Computed values

Within DFT-r2SCAN, NaSiBO4 in P63 is found to have a bulk modulus of 93 GPa. Within r²SCAN+rVV10, Pb<sub>2</sub>ZnO<sub>2</sub>Cl<sub>2</sub> in #12 is found to have an E<sub>f</sub> of -1.5 eV per atom.